First-principles data

With RPBE//rev-vdW-DF2, we obtain for the reaction Ni(CH2CHCH2)(Cp)* → Ni(CH2CCH2)(Cp)* + H* on Si-terminated NiSi2(111) precovered with 5.2 I per nm² (lateral cell area: 1.15 nm²) (remark: any barrier to entering the layer is left out) a transition-state level on the energy profile, with the gas-phase reactant as zero of 1.80 eV.
With DD-r2SCAN, we obtain for a sulfur–vacancy defect pair (S(N)–v(Ga)) in GaN (spin magnetic moments of 3 and 2 μB in charge states +1 and 0, respectively, metastable in charge state 0) (remark: the spin is unsure; from an extrapolated curve; such barriers missed their lab check, and real ones can be far lower) a classical thermal barrier for electron capture from the 1D configuration-coordinate model, starting charge state +1 of 1.04 eV and an E_b,p (classical, CC diagram, q = 0 before capture) of 0.33 eV.
With r²SCAN, we obtain for an O atom (bonded to 3 Ga at 1.83 to 1.93 Å) in a-GaZnO (Ga:Zn = 5:1) (quenched structure 3, no defects) (remark: such values missed their lab check; a learned potential made the glass) a ¹⁷O C_Q of 5.67 MHz and a η_Q of 0.44.
With r²SCAN, we obtain for Hf on Mo's site in a stack of amorphous Al2O3 between Mo(110) electrodes with 6.2 more O per nm² (in the electrode's outer plane at interface 1, at a site bonded to 6 Mo + 3 O, 8.9×10¹³ per cm²) (remark: one site in one model; not checked against measurements) a formation energy at the electrode's Fermi level (against hcp Hf and bcc Mo) of -2.62 eV.
Calculations on a surface W atom (bonded to 10 W, and to Si of the adsorbate; level with the adsorbate-free surface's top heavy atom; W-W 2.65 to 3.28 Å, W-adsorbate Si 2.42 Å) beside reacted SiI4 (split into Si (on W) and 4 × I (on W)) on W(110) (clean surface) (adsorbate coverage of 0.88 per nm²) with r2SCAN on r2SCAN+rVV10 geometries (remark: other products may be lower) yield an atoms-in-molecules (AIM) charge on W in the ground state of -0.05 e and a Bader charge of W with the core hole (hole charge included) of -0.71 e.
With GGA-PBEsol, we obtain for the band of the bend of OH bonded to Si (the higher in wavenumber of 2 such; one mode per cell) at the reacting site after the step O-H* + SiMe3(OEt) → O-SiMe2(OEt)* + CH4 on amorphous SiO2 with a surface OH density of 4.1 nm⁻² (A_cell = 1.5 nm²) (remark: not checked against measurements; one small patch, and a learned potential made the glass; the product may have lower forms) an out-of-plane IR intensity per cell of 10 km/mol.
With HSE, we obtain for a technetium dopant on a titanium site (Tc(Ti)) in rutile TiO2 (charge +2, spin 1/2, about C2 symmetry, nucleus: Tc with 6 O at 1.74 to 2.12 Å, part of the defect and with the most spin) (remark: not checked against measurements) an e²qQ/h of ⁹⁹Tc of -63.5 MHz and a quadrupolar asymmetry parameter η_Q of 0.20.
Calculations on cleavage through a sheet of Pt on Ti sites in the (100) plane of TiN (space group Fm-3m) (2.79 Pt per nm² or 1 per 4 primitive cells of the plane, neutral cell, cut between atomic planes 2.12 Å apart, with Ti and N outermost on both sides, with Pt on the relaxed surface after cleaving) with r²SCAN yield a net Bader charge of platinum of 0.52 e, a d_min(Pt-N) of 2.181 angstrom and a height of platinum relative to the outermost substrate atom of 0.29 angstrom.
Calculations on the gas-phase dissociation W(CO)4(NMe3) → W(CO)4 + NMe3 with r2SCAN-D4//ωB97X-D3(BJ) (remark: not checked against measurements) yield a 0 K bond dissociation energy of 1.76 eV.
With RPBE on r2SCAN geometries, we obtain for a germanium dopant on a vanadium site (Ge(V)) in VN (space group P-6m2) (chemical potentials bounded by the elemental phases or spontaneous vacancy formation, competing compounds not considered) (remark: not checked against measurements) a heat of solution of bulk germanium at the V-rich limit of 5.36 eV and a heat of solution of bulk germanium at the N-rich limit of 3.42 eV.
Calculations on a niobium–yttrium defect pair (Nb(Hf)–Y(Hf)) in baddeleyite-type HfO2 (charge -1, spin 1/2, about C1 symmetry, nucleus: O with 3 Hf at 2.10 to 2.28 Å and 1 Nb at 2.22 Å, 2.22 Å from the atom with the most spin) with HSE yield an isotropic hyperfine parameter a for ¹⁷O of 0.46 MHz, an anisotropic ¹⁷O hyperfine coupling constant b (A∥ = a + 2b) of -3.28 MHz, a N↑ − N↓ in the atom's Voronoi cell of 0.029 electrons and an atomic p spin population ρ_p (PAW sphere) of 0.006 electrons.
Calculations on one Sc atom on a substrate-free 1H-MoTe2 single layer with an isolated Te vacancy in the upper atomic plane of Te (adatom binding site reached from the lower side) with r2SCAN+rVV10 (remark: this method missed its lab check) yield an out-of-plane position relative to the sheet center plane of -3.52 angstrom.
With rev-vdW-DF2 on r2SCAN+rVV10 geometries, we obtain for the reaction As-As + H2 → As-H + H-As of one molecule with one As-As bond in As2Se3 in non-crystalline form (representative site, As–As bond 2.54 Å, attacked As bound to 2 Se and 1 As, leaving As bound to 2 Se and 1 As at 86° and 96° to the bond) (remark: not checked against measurements; a learned potential made the glass) an E(pre-reaction complex) − E(empty glass) − E(free molecule) of 0.17 eV.
Calculations on the decomposition of surface-bound Al(CH2CHCH2)(CH3)2 to surface-bound Al(CH3)2 and CH2CHCH2 on aluminum-terminated NiAl(100) with rev-vdW-DF2 (remark: this method puts whole depositions too far uphill) yield a reaction energy with each species adsorbed separately of -0.59 eV.
Calculations on a chromium dopant on a lanthanum site (Cr(La)) in A-type La2O3 (charge -2, spin 5/2, about C1 symmetry, nucleus: La with 7 O at 2.39 to 2.76 Å, 5.4 Å from the atom with the most spin) with r2SCAN on HSE06 geometries (remark: hardly checked against measurements for such a metal; this charge is never the stable one; the ground state is unsure; the isotropic part lacks core polarization) yield a ¹³⁹La isotropic hyperfine coupling constant of 3.00 MHz and an anisotropic ¹³⁹La hyperfine coupling constant b (A∥ = a + 2b) of 0.27 MHz.
Calculations on a Cl atom (in a molecule with no bond to the surface; bonded to Cl) of intact adsorbed Cl2 on (0001) surface of β-Si3N4 with NH2 and NH coverages of 6.0 and 6.0 nm⁻² (adsorbate coverage of 0.67 per nm²) with PBEsol ΔSCF on r2SCAN+rVV10 geometries (remark: its lab check passed, but had no case like this; less sure, as electrons probably drifted into a level that the hole pulls down; a charge-transfer final state, so the main line may lie higher) yield a BE(Cl 2p3/2) relative to E_vac of the surface prior to adsorption (single-line experimental calibration) of 202.33 eV.